Calculated properties

Q: What does r2SCAN give for Fr₂HfTe₃O₁₂ [No. 166]?
A: The effective mass of electrons is 0.41 m0.

Q: What does r2SCAN give for RaAg₆Se₄ [No. 139]?
A: The Ag 4d partial density of states at the Fermi level per eV per Ag atom is 0.005, the Ra 6d partial density of states at the Fermi level per eV per Ra atom is 0.001 and the Se 4p partial density of states at the Fermi level per eV per Se atom is 0.021.

Q: What does r2SCAN give for Y₄NiSe₃ [No. 65]?
A: The atomic volume is 23.8 Å³/atom.

Q: What does r2SCAN give for V₁₁FeB₈ [No. 10]?
A: The E_f is -0.77 eV per atom.

Q: What does r2SCAN give for La₂Ni₂GaAl [No. 6]?
A: The Ni–Al nearest-neighbor distance is 2.56 Å, the Ni–Ga nearest-neighbor distance is 2.60 Å and the La–Ni nearest-neighbor distance is 2.91 Å.

Task: estimate the r2SCAN result for Ru₅Rh₃ [No. 25].
Answer: free-carrier plasma energy without interband screening 6.64 eV, smallest principal Drude plasma energy ħω_p 5.90 eV, lowest plasmon frequency 10.24 eV, LSPR quality factor −ε′/ε″ (λ = 633 nm) 0.23, solar absorptance at zero transmittance 25 % and daylight transmittance of a 10 nm film 7 %

Q: What does r2SCAN+U give for alpha-Na₂NpO₄?
A: The magnitude of the Np spin magnetic moment with spin-orbit coupling is 0.85 μ_B.

Q: What does HSE06 give for Pb₃GeBr₆Cl₂ [No. 12]?
A: The computed minimum direct energy gap is 3.02 eV, the computed E_g^SOC is 2.36 eV and the computed E_g^dir (with SOC) is 2.49 eV.

Task: estimate the r2SCAN+rVV10 result for NaScGa2I6 [R3].
Answer: Sc–I nearest-neighbor distance 2.87 Å, Na–I nearest-neighbor distance 3.12 Å and Ga–I nearest-neighbor distance 3.22 Å

Q: What does r2SCAN+rVV10 give for Sc2Se3 [P21/m]?
A: The E_f is -1.94 eV per atom.

Task: estimate the r2SCAN result for Rb₂PuTa₃O₁₂ [No. 166].
Answer: ΔE_hull 34 meV per atom, energy of cohesion 6.27 eV per atom, crystallographic density D_x 6.51 g/cm3 and ΔH_f (incl. SOC) -2.823 eV per atom

Task: estimate the r2SCAN result for MoMnAlC [No. 164].
Answer: DOS at the Fermi level 0.34 per eV per atom

Task: estimate the r2SCAN result for Sc4RhGa2Al [R-3m].
Answer: Sc 3d partial density of states at the Fermi level per eV per Sc atom 0.42, Rh 4d partial density of states at the Fermi level per eV per Rh atom 0.55, Ga 4s partial density of states at the Fermi level per eV per Ga atom 0.040, Ga 4p partial density of states at the Fermi level per eV per Ga atom 0.20 and Al 3p partial density of states at the Fermi level per eV per Al atom 0.21

Task: estimate the r2SCAN+rVV10 result for BaAgSb₂ [No. 129].
Answer: electric field gradient V_zz at Ba -0.73 ×10²¹ V/m², Ba quadrupolar asymmetry parameter η_Q 0.00, Ba quadrupolar coupling constant C_Q (absolute value) 4.17 MHz, highest Ba NQR frequency 2.09 MHz, electric field gradient V_zz at Ag 0.41 ×10²¹ V/m² and Ag quadrupolar asymmetry parameter η_Q 0.00

Task: estimate the r2SCAN result for HfGe₂ (hafnium digermanide) [No. 70].
Answer: E_f -0.43 eV per atom

Task: estimate the HSE06 result for CsK₂Au₃P₂ [No. 166].
Answer: computed minimum direct energy gap 1.66 eV, computed E_g^SOC 1.41 eV and computed E_g^dir (with SOC) 1.41 eV

Q: What does r2SCAN give for MgNi₁₀P₃ [No. 225]?
A: The real part of the dielectric function at 633 nm is -6.2 and the imaginary dielectric function ε_2(633 nm) is 18.

Q: What does GW (G0W0@r2SCAN) give for La6MoO12 [R-3]?
A: The computed minimum direct energy gap is 4.18 eV, the Z_VBM is 0.75, the QP renormalization factor Z_CBM is 0.76, the computed E_g^SOC is 4.15 eV and the computed E_g^dir (with SOC) is 4.15 eV.

Q: What does r2SCAN give for Zr₃SnCN [No. 164]?
A: The ρλ product along the least favorable axis is 75.7 ×10⁻¹⁶ Ω m².

Task: estimate the r2SCAN+rVV10 result for Ba5Sb8S17 [C2/c].
Answer: Sb–S nearest-neighbor distance 2.41 Å and Ba–S nearest-neighbor distance 3.06 Å

Q: What does r2SCAN give for Zr₅Pb₃Si [No. 193]?
A: The atomic volume is 22.0 Å³/atom.

Task: estimate the r2SCAN result for Hf₄MoZn₃ [No. 123].
Answer: Hf–Mo nearest-neighbor distance 2.83 Å and Hf–Zn nearest-neighbor distance 2.85 Å

Q: What does r2SCAN give for MnRhZnGa [No. 216]?
A: The Mn 3d PDOS per atom integrated over occupied states is 5.7, the band center ε_3d − E_F of occupied Mn states is -3.30 eV, the Rh 4d PDOS per atom integrated over occupied states is 8.6, the band center ε_4d − E_F of occupied Rh states is -2.78 eV, the Zn 3d PDOS per atom integrated over occupied states is 9.9 and the band center ε_3d − E_F of occupied Zn states is -7.71 eV.

Q: What does r2SCAN give for TaZnGaAl [No. 119]?
A: The real part of the dielectric function at 633 nm is 10 and the imaginary dielectric function ε_2(633 nm) is 14.

Q: What does r2SCAN give for KTaP₂O₆(P₂O₇) [No. 19]?
A: The r²SCAN bandgap excluding SOC is 4.32 eV.

Task: estimate the r2SCAN+rVV10 result for CsEuTaS4 [P21/m].
Answer: ⟨V_Bader⟩(Cs) 38.8 Å3, ⟨V_Bader⟩(Eu) 20.3 Å3, ⟨V_Bader⟩(Ta) 14.2 Å3 and ⟨V_Bader⟩(S) 33.9 Å3

Q: What does HSE06 give for Li₂FeIn(P₂O₇)₂ [No. 1]?
A: The computed bandgap is 4.25 eV.

Task: estimate the r2SCAN+U result for La₂CuPtO₆ [No. 14].
Answer: ΔE_hull 0.0 meV per atom, crystallographic density D_x 8.31 g/cm3 and ΔH_f (incl. SOC) -2.356 eV per atom

Task: estimate the r2SCAN+rVV10 result for AgSnBr₃ [No. 11].
Answer: atomic volume 28.9 Å³/atom

Task: estimate the r2SCAN result for Dy₃Co₂Ge₄ [No. 12].
Answer: single-crystal elastic constant C11 158 GPa, single-crystal elastic constant C12 86.2 GPa, single-crystal elastic constant C13 42.6 GPa, single-crystal elastic constant C22 191 GPa, single-crystal elastic constant C23 41.1 GPa and single-crystal elastic constant C33 214 GPa

Q: What does r2SCAN+rVV10 give for C₂H₆BaN₄O₅ [No. 14]?
A: The m_h* (4° from c*) is 14 m0 and the hole effective mass along the b axis is 42 m0.

Task: estimate the r2SCAN result for HfPdGa₂ [No. 63].
Answer: Ga 4p PDOS per atom integrated over occupied states 2.3 and band center ε_4p − E_F of occupied Ga states -3.89 eV